DFT results

crystal  space group  system  functional  remark  result
RbMgAs  P4/nmm  -  HSE06  -  calculated band gap 1.76 eV
HfTe (11$\bar{2}$0) surface  P$\bar{6}$m2  t$_{film}$ = 9.2 Å  r²SCAN  -  surface energy 1.06 J/m²
Ti$_{6}$Ga$_{2}$P  P$\bar{6}$2m  germanium at the gallium position, 1 out of 6  PBEsol  -  density of states within about 0.4 eV of the Fermi level 0.883 states/eV per atom
BaAl$_{2}$Sn$_{2}$  P4/nmm  -  PBEsol  -  formation energy -0.35 eV per atom
MnAl2Si  P63/mmc  Fe substituting for Al, 1 in 16  PBEsol  -  density of states within about 0.4 eV of the Fermi level 0.521 states/eV per atom; spin polarisation near the Fermi level -3.40 %; net spin moment of the cell 3.539 μB; largest spin moment on one atom 2.070 μB
MoVPt$_{2}$Se$_{8}$  P2  neutral selenium vacancy defect (site 2 of 4), 24-atom supercell  BEEF-vdW  doubtful: the average over energy may be far from the value at the Fermi level itself, and can even change the other way  density of states within about 0.4 eV of the Fermi level 0.381 states/eV per atom
TiTaZnC (11$\bar{2}$0) surface  R3m  t$_{film}$ = 7.7 Å  HISS+SOC  -  work function 3.27 eV
Y$_{3}$CuO$_{6}$ (110) surface  P$\bar{1}$  t$_{film}$ = 5.8 Å  r²SCAN  -  ionization energy 5.85 eV
Au$_{8}$Ga$_{2}$Sb  C2/m  -  PBEsol  -  mean distance from Au to its 8 nearest neighbours 2.833 Å
purple plague (AuAl$_{2}$)  -  cadmium at the gold position, 1 out of 8  r2SCAN+D3(BJ)  -  density of states within about 0.4 eV of the Fermi level 0.268 states/eV per atom
IrNi$_{2}$  I4/mmm  platinum at the nickel position, 1 out of 18  optPBE-vdW  -  density of states within about 0.4 eV of the Fermi level 1.778 states/eV per atom
Zr$_{2}$MoRh  Fm$\bar{3}$m  -  PBEsol  -  density of states within about 0.2 eV of the Fermi level 0.790 states/eV per atom; mean Fermi velocity 3.722 10⁵ m/s; shear modulus (Hill average) 73.95 GPa; Young's modulus (Hill average) 194.5 GPa; elastic constant C11 317.5 GPa; elastic constant C12 104.2 GPa
WMoRh2  Pmm2  neutral W vacancy, 32-atom cell  r2SCAN+rVV10+SOC  -  density of states within about 0.4 eV of the Fermi level 0.813 states/eV per atom
Pt2Bi3Te  P-3  Sb substituting for Bi, 1 in 18  HSE06  -  density of states within about 0.4 eV of the Fermi level 0.381 states/eV per atom
Mg2IrCuO6  R3  neutral Mg vacancy (site 1 of 2), 40-atom cell  r²SCAN  -  density of states within about 0.4 eV of the Fermi level 0.572 states/eV per atom
Zn$_{3}$SSe$_{2}$  Cc  -  GLLB-SC  -  hole mass (harmonic mean over directions) 0.315 m_e